monoclinic Hf$_2$ZrC$_3$ (No. 12), neutral C vacancy (V$_\text{C}$) (next to 3 Hf and 3 Zr), 24 atoms per supercell, pure elements as reference / r2SCAN+SOC (remark: doubtful: it includes the strain energy of another functional's geometry) / defect formation enthalpy ΔH$_f$: 1.74 eV
orthorhombic LaPSe(110) surface (No. 62), 10.3-Å-thick slab / HISS+SOC / CBM depth below vacuum: 3.03 eV
tetragonal Yb$_4$H$_4$BrCl$_3$ (No. 107) / HSE06 / theoretical bandgap energy: 2.83 eV
AuAl (P4/nmm), (001) surface, 10.5 Å film / PBEsol (remark: doubtful) / electronic density of states near the Fermi level (within about 0.2 eV): 0.273 states/eV per atom
alpha-cristobalite silica (No. 92), substitutional Pb on the Si site (Pb$_\text{Si}$), 1 of 8 replaced / HSE06 / theoretical energy of the lowest unoccupied state relative to the highest occupied state: 4.392 eV
orthorhombic ZrPdSi (No. 62), substitutional Sn on the Pd site (Sn$_\text{Pd}$), 1 of 8 replaced / r²SCAN / theoretical energy of the lowest unoccupied state relative to the highest occupied state: 0.000 eV
triclinic ordered Ge$_{2.5}$Si$_{2.5}$C (No. 1), neutral Ge vacancy (V$_\text{Ge}$) (site 1 of 5), 48-atom simulation cell / r2SCAN+SOC / electronic density of states near the Fermi level (within about 0.4 eV): 0.133 states/eV per atom
Ti4NbMo3C4 (R3m), neutral Mo-on-Ti antisite (site 1 of 2), 24-atom cell, from the pure elements / HSE06 (remark: doubtful: it includes the strain energy of another functional's geometry) / defect formation enthalpy ΔH$_f$: 1.23 eV
Au3Zn5Cu3 (Cm) / r2SCAN+SOC (remark: doubtful: it includes the strain energy of another functional's geometry) / mixing energy relative to Au$_3$Cu$_8$ and Au$_3$Zn$_8$ in the C2/m structure: -53.69 meV per atom
Nb3Rh7 (C2/m) / OFR2 / electronic density of states near the Fermi level (within about 0.2 eV): 0.710 states/eV per atom
monoclinic YSc$_2$N$_3$ (No. 11) / mTASK / directionally averaged hole effective mass (harmonic mean): 0.371 m0
In7Sn3 (P63mc), Mg substituting for In (6-fold site), 1 in 28 / PBEsol / ΔE$_{sub}$: -0.16 eV
Cu$_2$Sb$_2$S$_5$, substitutional Sn on the Sb site (Sn$_\text{Sb}$) in a sheet, 1 of 8 replaced / PBEsol / ΔE$_{sub}$: -0.22 eV
triclinic SrAg$_2$GeS$_3$Se (No. 1), substitutional Te on the S site (Te$_\text{S}$) (site 3 of 3), 1 of 12 replaced / HSE06 (remark: doubtful: it includes the strain energy of another functional's geometry) / ΔE$_{sub}$: 0.80 eV
Ga3AlPAs3 (P3m1), neutral Ga vacancy (next to 3 As and 1 P), 32-atom cell / PBEsol+SOC (remark: doubtful) / total spin magnetic moment of the cell: 0.918 Bohr magnetons
LiCuAl2Se4 (I-42m) / HSE06 / volume: 22.2 A^3/atom